When the (110) surface plane of double perovskite Ba2YOsO6 (5.9 Å thick film) is calculated with DFT (r2SCAN) (remark: not the ground state), the net magnetic moment μ is 0.3 Bohr magnetons per atom.

We ran DFT (PBEsol) on NbFe [#221] and found that its net magnetic moment μ is 0.5 Bohr magnetons per atom.

When the (100) surface of Co3Al2B2 [Cmmm] (5.8 Å film) is calculated with vdW-DF-C09 (remark: doubtful: the cells may differ in a second way, such as a distortion that only some of them made, so their differences needn't come from the stated change), the net magnetic moment μ is 0.1 Bohr magnetons per atom.

When Mn2FePtNi2 [P4mm] is calculated with hybrid DFT (HSE06) (remark: doubtful: the run may have ended in a false, metastable or unconverged electronic or spin state), the net magnetic moment μ is 2.3 Bohr magnetons per atom.